Q: What does r2SCAN give for PNO in I212121 (-1% biaxial strain in the (010) plane)?
A: The average volume per atom is 12.1 Å³ per atom.

Task: estimate the WC result for cubic AlN in F-43m.
Answer: calculated band gap 3.21 eV
When it is measured, the band gap is 5.34 eV (zincblende).

Q: What does PBEsol give for WPd2 in Immm?
A: The electrical resistivity at 300 K is 15.6 μΩ·cm.

Task: estimate the PET-MAD-S 1.6 (machine-learned potential) result for monoclinic TiCu2Al3 in Pm (remark: without LO-TO splitting).
Answer: highest-frequency Γ mode without LO–TO splitting 408 cm-1

Task: estimate the PBEsol result for orthorhombic Ca2SnO4 in Pbam (at 3 GPa).
Answer: softest optical mode frequency at q = 0 (negative if unstable) 105.9 cm-1, ⟨ε∞⟩ 4.006 and n_avg (long-wavelength limit, mean over directions) 2.002

Q: What does PBEsol give for monoclinic Mg2Ge2PBi2As in C2?
A: The formation energy is -0.04 eV/atom.

Q: What does rVV10 give for orthorhombic SbO2At in Cmcm (-1% (001) biaxial strain) (remark: without LO-TO splitting)?
A: The highest-frequency Γ mode without LO–TO splitting is 617 cm-1.

Q: What does TM give for MnFe7 in Fm-3m?
A: The formation energy is 0.22 eV/atom.